{"compound": "rhombohedral lanthanum aluminate", "system": "complex formed by a hydrogen interstitial and a silicon-for-aluminum substitution", "method": "r²SCAN", "remark": "Si_Al–H_i(+2) is lower with its parts further apart", "E_bind for Si_Al^{1+} + H_i^{1+} ⇌ (Si_Al-H_i)^{2+} (energy released on pairing) [eV]": -0.28}
{"compound": "θ-alumina", "space_group": "C2/m", "system": "complex formed by an oxygen vacancy defect and a silicon-for-aluminum substitution", "method": "HSE", "remark": "Si_Al–v_O(+3) is lower with its parts further apart", "E_bind for p-type limit, EF = Ev (energy released on pairing) [eV]": -1.13}
{"compound": "alpha-quartz silica", "space_group": "P3221", "system": "complex formed by a nitrogen-for-oxygen substitution and a fluorine-for-oxygen substitution", "method": "HSE", "remark": "F_O–N_O(0) is lower with its parts further apart", "E_bind for F_O^{1+} + N_O^{1-} ⇌ (F_O-N_O)^{0} (energy released on pairing) [eV]": 1.58}